Crystal & Symmetry & System & Theory & Remark & Result \\
\hline
bare amorphous InGaZnO4 & - & N atom (bonded to 2 C and Zr, and to Ga of the surface) of intact adsorbed ZrCp(NMe2)3, coverage 0.86 per nm² & r²SCAN ΔSCF on r²SCAN+rVV10 geometries & not checked against measurements; one small patch, and a learned potential made the glass; at best metastable, as a reacted form is lower & core-level N 1s binding-energy shift (relative to N bonded to 2 C and Zr in gaseous ZrCp(NMe2)3, a mean over 3 such atoms) 1.25 eV; initial-state part of the N 1s shift (relative to N bonded to 2 C and Zr in gaseous ZrCp(NMe2)3, a mean over 3 such atoms) 2.29 eV; final-state (screening) part of the N 1s shift (relative to N bonded to 2 C and Zr in gaseous ZrCp(NMe2)3, a mean over 3 such atoms) -1.04 eV \\
NbN & P-6m2 & Y on Nb's site & PBEsol on r²SCAN geometries & not checked against measurements & solution energy (against bulk Y and bulk Nb) 1.20 eV \\
TiN(001)/m-HfO2(010)/TiN(001) stack with 3.7 extra O atoms per nm² & - & O atom (bonded to 1 Si at 1.69 Å and 3 Hf at 2.22 to 2.46 Å; bonded to the added Si; 4.3 Å into the monoclinic HfO2(010) from the electrode's outer plane) at Si on Hf's site (3.6 Å into the monoclinic HfO2(010) from the electrode's outer plane) in a stack & LAK ΔSCF on r²SCAN geometries & atoms' shifts narrowly missed their lab check; one small model of the interface; includes a wider rearrangement of the stack & core-level O 1s binding-energy shift (relative to the same atom without the defect) 1.05 eV \\
Ge(111), with one H on each top Ge atom & - & etch step (*Ge)3GeH + F(g) → (*Ge)3Ge• + HF(g) (F• taking H), 1.25 nm² cell & r²SCAN+rVV10 & its k-points omit Γ, so the gap may be too wide & highest occupied level of the slab (before the step, relative to vacuum) -4.69 eV; lowest unoccupied level of the slab (before the step, relative to vacuum) -3.21 eV; highest occupied level of the slab (after the step, with any gaseous product gone, relative to vacuum) -4.71 eV; lowest unoccupied level of the slab (after the step, with any gaseous product gone, relative to vacuum) -4.13 eV \\
H2O on Ru(10-15) with preadsorbed ethylbenzene (1.8 molecules/nm²) & - & 1.69 nm² cell, PhEt: ethylbenzene & rev-vdW-DF2 & this method missed its lab check on clean surfaces; the clean surface's cell may differ in width & change in adsorption energy from the clean surface (positive if weaker) 0.23 eV \\
a-InGaZnO (In:Ga:Zn = 2:1:3) with one O atom replaced by F & - & oxygen site, original nearest neighbors: Ga 1.87 Å, Zn 1.97 Å, Zn 2.02 Å, Zn 2.20 Å & HISS & a learned potential made the glass; not checked against measurements; one site in one model & Fermi level, counted upwards from the conduction band minimum, at which the ion takes two electrons and parts into a neutral O vacancy and a distant ion (charge +1) 0.72 eV \\
Hf atom dissolved interstitially in amorphous Ni50Ta50 & - & seeded in the largest open-volume sites and relaxed, site-averaged & RPBE on r²SCAN geometries & not checked against measurements; a learned potential made the glass & solution energy (against bulk Hf) 0.34 eV \\
single Si vacancy in the near-interface region of Al2O3 on (001)-oriented Si & - & 3.0 Å into the Si from interface 2, the lower (001) face of Si against Al2O3, at a site bonded to 4 Si & DFT (r2SCAN) & one site in one model; shallow levels aren't counted; includes a wider rearrangement of the stack; a broken-symmetry spin state & stable charge with the Fermi level at the VBM of Si 0.00 e; stable charge with the Fermi level at the CBM of Si -2 e \\
bare monoclinic ZrO2(-111) & - & surface Zr atom (bonded to 6 O and H; 0.9 Å below the adsorbate-free surface's top heavy atom) beside intact adsorbed SiH2Cl2, coverage 0.75 per nm² & r²SCAN on r²SCAN+rVV10 geometries & at best metastable, as a reacted form is lower & Bader charge of Zr (ground state) 2.62 e; Bader charge of Zr (with the core hole, counting its charge) 2.62 e \\
wurtzite zinc monoxide & P63mc, no. 186 & complex formed by Na incorporated on the Zn sublattice and Cu incorporated on the Zn sublattice, charge -1, spin 1/2, about Cs symmetry, nucleus: Cu with 4 O at 1.86 to 2.00 Å, part of the defect and with the most spin & r²SCAN on HSE06 geometries & not checked against measurements & quadrupole coupling eQVzz/h of ⁶³Cu 98.5 MHz \\
wurtzite GaN & P63mc & Fe on Ga's site next to Sc on Ga's site, charge 0, spin 5/2, about C1 symmetry, nucleus: Ga with 4 N at 1.93 to 1.96 Å, 3.24 Å from the atom with the most spin & PBEsol on HSE06 geometries & - & quadrupole coupling eQVzz/h of ⁶⁹Ga 4.44 MHz; net spin on the atom (in its Voronoi cell) 0.015 electrons \\
elementary step *CH3OH → *CH2OH + *H on Ir(111) in the presence of 1.9 adsorbed MeCp per nm² & - & supercell area of 1.61 nm² & harmonic transition-state theory on RPBE//rev-vdW-DF2 & - & log10 of the forward rate constant in s⁻¹ (200 °C) 0.6; log10 of the forward rate constant in s⁻¹ (300 °C) 2.5; log10 of the forward rate constant in s⁻¹ (400 °C) 3.8; log10 of the backward rate constant in s⁻¹ (300 °C, per site at unit coverages) 6.7 \\
α-cristobalite SiO2(101) surface with 4.9 single silanols/nm² & - & etch step (*NH)SiF2(CH3) + HF(g) + NH3(g) → *NH2 + NH3(g) + SiF3(CH3)(g) (HF breaking the last Si-N back bond, with NH3 as the proton's relay), cell area 1.63 nm² & HSE06-D3(BJ)//r²SCAN+rVV10 & not checked against measurements; a proton is already shared or passed in the adsorbed state & co-adsorption energy of both molecules before reaction (negative if bound) -1.69 eV \\
(0001)-oriented α-Al2O3 with a hydroxylated surface (15.3 bridging OH sites/nm²) & - & band of the O-H stretch of OH bonded to two Al (one mode per cell) at the reacting site before the step O-SiMe3* + Al2Me6 → O-Al2Me5* + SiMe4 (earlier: SiMe3(NMe2) binds at O-H and loses NMe2 as HNMe2), 1.4 nm² surface cell & rev-vdW-DF2 & such values missed their lab check in r2SCAN+rVV10 & harmonic wavenumber 3728 cm-1 \\
Ti2CN & I41/amd, no. 141 & Cl in an interstitial position, most stable configuration, Cl chemical potential from HCl (reactant) and H2 (product) & RPBE on rescaled r²SCAN geometries & not checked against measurements; the lowest interstitial has a host atom off its site, which may take a high barrier to reach; in the undisturbed crystal it would dissolve less, bind to vacancies much more strongly and perhaps move faster; the small cell strains the interstitial, raising its energy & solution energy (without zero-point energy) 7.33 eV; solution energy (with zero-point energy from r2SCAN) 7.34 eV \\
amorphous In-Zn oxide (In:Zn = 5:1) & - & In atom (bonded to 6 O at 2.10 to 2.34 Å), defect-free, quenched sample 5 & DFT (r2SCAN) & such values missed their lab check, which had only other elements; a learned potential made the glass & quadrupole coupling C_Q of ¹¹⁵In -105 MHz; field-gradient asymmetry η 0.86 \\
gaseous V(NtBu)F3 & - & name: (tert-butylimido)trifluorovanadium & B2GP-PLYP-D3(BJ)//ωB97X-D3(BJ) & not checked against measurements & vertical electron affinity 0.42 eV; adiabatic electron affinity 1.26 eV; anion vertical detachment energy 1.88 eV \\
N vacancy near the interface of SiO2 on Si3N4 (model 2) & - & d = 4.9 Å from interface 2 into a-Si3N4, local coordination 3 × Si & hybrid DFT (HSE06) & one site in one model; the glass itself may hold the carrier; not converged with the cell's size; this method missed its lab check & transition level above valence band of amorphous Si3N4 (-1/-3) 3.64 eV; transition level below conduction band of amorphous Si3N4 (-1/-3) 0.80 eV; transition level above valence band of amorphous SiO2 (-1/-3) 6.25 eV; transition level below conduction band of amorphous SiO2 (-1/-3) 1.22 eV \\
SiHCl3(ad) → SiCl3(ad) + H(ad) on Ni/Si-terminated NiSi(111) precovered with 7.8 × 10¹⁴ Ni atoms/cm² & - & supercell area of 1.16 nm² & RPBE//rev-vdW-DF2 & an adsorbed state may be short-lived; it may split as it lands; no saddle, as the path falls straight to the products & energy of the proposed path's top above the adsorbed reactant 0.16 eV \\
Ga vacancy near the interface of SiO2 on the polar faces of GaN & - & 0.6 Å deep in GaN from interface 1, the Ga-polar (0001) face of GaN in contact with SiO2, coordinated by 3 N and 1 O & hybrid DFT (HSE06) & one site in one model & net spin moment (charge state -2) 1 μB; shortest distance across the vacancy, O-N (charge state -2) 2.76 Å; largest Hirshfeld spin of one atom, on N (charge state -2) 0.76 μB \\
additional Fe atom in organosilicate glass (SiCOH) with a 25% fraction of CH2 bridging groups & - & EF − E_VBM = Eg/2 & PBEsol on r²SCAN geometries & not checked against measurements; the glass is a bond-switching model & most stable charge state 0.00 e \\
amorphous In-Ga oxide (In:Ga = 1:5) & - & Ga atom (with a share of the trapped electrons; neighbours O at 1.94, 1.99 and 2.13 Å; nearest metal Ga at 2.92 Å; 1.89 Å from the defect) at an O vacancy (charge 0; the missing O was bonded to 3 Ga; nearest metals Ga at 1.9 Å, Ga at 2.2 Å, Ga at 2.4 Å, Ga at 2.6 Å and Ga at 3.9 Å) & HSE06 ΔSCF on r²SCAN geometries & not checked against measurements; a learned potential made the glass & core-level Ga 2p binding-energy shift (relative to its element's mean in the defect-free film) -1.45 eV \\
near-interface W vacancy in the amorphous HfO2/monolayer WSe2 stack & - & 3.2 Å into the 2D WSe2 monolayer from interface 2, 6 Se nearest neighbours & HISS & one site in one model; the carrier is trapped on other atoms nearby; the same calculation in HSE06 missed its lab check & transition level above valence band of monolayer WSe2 (0/-1) 0.21 eV \\
monoclinic HfO2 & P21/c & Nb on Hf's site next to Si on Hf's site, net spin 1 μB at charge 0 and 2 μB at charge -1, in a metastable form at charge -1 & hybrid DFT (HSE06) & such barriers missed their lab check, and real ones can be far lower & classical capture barrier from the configuration-coordinate curves (electron capture at charge 0) 0.01 eV; Marcus capture barrier (electron capture at charge 0) 0.01 eV \\
BHI2/Mo(111) & - & - & detailed balance with unit sticking on r²SCAN+rVV10//rev-vdW-DF2 & the same calculation in rev-vdW-DF2 missed its lab check on binding energies; some starts fell apart, so it may be short-lived & log10 of the desorption rate constant in s⁻¹ (200 °C) 1.0; log10 of the desorption rate constant in s⁻¹ (300 °C) 3.6; log10 of the desorption rate constant in s⁻¹ (400 °C) 5.4 \\
β-Si3N4(0001) with 6.0 NH2/nm² and 6.0 NH/nm² & - & band of the N-H stretch of NH bonded to two Si (one mode per cell) at the reacting site after the step N-H* + HfBr4 → N-HfBr3* + HBr, 1.5 nm² surface cell & r²SCAN+rVV10 & not checked against measurements; the product may have lower forms & infrared intensity (per cell, field normal to the surface) 1.4 km/mol \\
Co(0001) at a terrace loading of 1.2 F/nm² & - & etch step *CoF + *F → CoF2(g) (the Co is an adatom, and takes F from the terrace), 0.84 nm² supercell & RPBE//r²SCAN+rVV10 & not checked against measurements & activation barrier (from the start of the path) 0.40 eV \\
R3m InGaZnO4 with La substituted for 6.25% of the Ga atoms (7.7×10²⁰ cm⁻³) & - & host crystal with unmixed Ga and Zn layers at its undoped r2SCAN lattice constants, regularly spaced neutral dopants, without spin-orbit effects & TASK on r²SCAN geometries & not checked against measurements & band velocity relative to the undoped band's (corrected for the array's band folding, conduction band, at the level that one electron per dopant would reach) 0.98; spectral weight kept by the unfolded band (conduction band, at the level that one electron per dopant would reach) 95 %; share of the band on La (conduction band, at the level that one electron per dopant would reach) 0.8 %; share of the band on the replaced atom before doping (conduction band, at the level that one electron per dopant would reach) 1.1 % \\
the reaction HfNI2* → HfNI* + I* on Hf/N-terminated HfN(100) & - & - & RPBE//rev-vdW-DF2 & this method puts whole depositions too far uphill & reaction energy (each species adsorbed separately) 0.19 eV \\
CH3C(C)(CH2)NH2* → CH3C(CH2)NH2* + C* on Pt(111) & - & - & r²SCAN+rVV10//rev-vdW-DF2 & not checked against measurements & reaction energy (each species adsorbed separately) -0.69 eV \\
rearranged form of bare C54-TiSi2(001), after adsorbing 0.6 Br per nm² & - & reaction Br(g) → Br(surface), 1.57 nm² cell & RPBE//r²SCAN+rVV10 & not checked against measurements; a rebuilt layer, which a real surface needn't reach & mean reaction energy (from zero up to this coverage) -2.76 eV \\
O vacancy near the a-Al2O3/ZnO(11-20) interface & - & depth in ZnO = 0.5 Å, relative to interface 1 & DFT (r2SCAN) & one site in one model; shallow levels aren't counted & stable charge with the Fermi level at the VBM of ZnO 2 e; stable charge with the Fermi level at the CBM of ZnO 0.00 e \\